Calculations on an O atom (bonded to 2 In, 1 Ga and 1 Zn; 3.21 Å from the defect) at an O vacancy (charge +2; the missing O was bonded to 2 In, 1 Ga and 1 Zn; nearest metals Zn at 2.0 Å, In at 2.4 Å, Ga at 2.6 Å, In at 2.8 Å and Zn at 3.2 Å) in melt-quenched amorphous InGaZnO4 (quench rate 3 K/ps) with HSE06 on r2SCAN geometries (remark: such values missed their lab check; a learned potential made the glass) yield a ¹⁷O C_Q of -4.28 MHz.